Calculated properties

With r²SCAN with half a core hole, we obtain for an O atom (neighbours Zn at 1.87 Å (which has 4 O), In at 2.03 Å (4 O), In at 2.08 Å (5 O)) in low-density a-InGaZnO4 model with ρ = 5.53 g·cm⁻³ (pristine, quenched model 6, 1 eV broadening, energies calibrated against the measured ZnO peak) (remark: not checked against measurements; a learned potential made the glass) a peak cross-section of the O K-edge absorption (1st of 4 peaks) of 0.96 Mb, a peak cross-section of the O K-edge absorption (2nd of 4 peaks) of 0.87 Mb, a peak cross-section of the O K-edge absorption (3rd of 4 peaks) of 1.05 Mb and a peak cross-section of the O K-edge absorption (4th of 4 peaks) of 0.48 Mb.
With r²SCAN with half a core hole, we obtain for an O atom (neighbours Ga at 1.85 Å (which has 5 O), Ga at 2.08 Å (5 O), In at 2.22 Å (6 O)) in amorphous In-Ga-Zn oxide (In:Ga:Zn = 2:3:1) (defect-free, quenched sample 6, 1 eV broadening, energy scale calibrated to ZnO's measured peak) (remark: not checked against measurements; a learned potential made the glass) a peak cross-section of the O K-edge absorption (1st of 3 peaks) of 0.82 Mb, a peak cross-section of the O K-edge absorption (2nd of 3 peaks) of 0.89 Mb and a peak cross-section of the O K-edge absorption (3rd of 3 peaks) of 0.99 Mb.
Calculations on an O atom (neighbours In at 2.08 Å (which has 5 O), In at 2.11 Å (5 O), In at 2.27 Å (6 O), In at 2.27 Å (5 O)) in a-InZnO (In:Zn = 5:1) (pristine, quenched model 2, 1 eV broadening, energies calibrated against the measured ZnO peak) with r²SCAN with half a core hole (remark: not checked against measurements; a learned potential made the glass) yield a peak cross-section of the O K-edge absorption (1st of 3 peaks) of 1.30 Mb, a peak cross-section of the O K-edge absorption (2nd of 3 peaks) of 1.00 Mb and a peak cross-section of the O K-edge absorption (3rd of 3 peaks) of 0.86 Mb.
With r²SCAN with a full core hole, we obtain for an O atom (neighbours Zn at 1.89 Å (which has 5 O), Ga at 1.92 Å (4 O), Zn at 1.97 Å (4 O), In at 2.45 Å (6 O); 3.93 Å from the defect) at an O vacancy (charge +2; the missing O was bonded to 2 In, 1 Ga and 1 Zn; nearest metals In at 2.2 Å, Ga at 2.3 Å, In at 2.3 Å, Zn at 2.9 Å and Zn at 3.4 Å) in amorphous InGaZnO_x (In/Ga/Zn molar ratio 2/1/3) (1 eV line broadening, absolute energy scale set by the measured peak of ZnO) (remark: not checked against measurements; a learned potential made the glass; includes a lasting rearrangement of the glass) a peak cross-section of the O K-edge absorption (1st of 3 peaks) of 0.71 Mb, a peak cross-section of the O K-edge absorption (2nd of 3 peaks) of 1.09 Mb and a peak cross-section of the O K-edge absorption (3rd of 3 peaks) of 0.46 Mb.